Calculated properties

| Formula | Case | Functional | Remark | Outgoing kinetic energy of the scattered argon projectile [eV] | Percentage of initial kinetic energy retained by the reflected argon [%] |
|---|---|---|---|---|---|
| mixed H/Cl-terminated Si(111) obtained by exchanging 5.2 H per nm² for Cl on the fully H-capped top Si atoms | one impact of a neutral 25 eV Ar atom, incident along the surface normal, on a trajectory passing 1.16 Å from the Cl atom 2.0 Å above the top and 1.16 Å from the Si atom 0.1 Å below the top, substrate at 0 K | RPBE molecular dynamics | not checked against measurements; one trajectory, not a mean | 2.29 | 9.2 |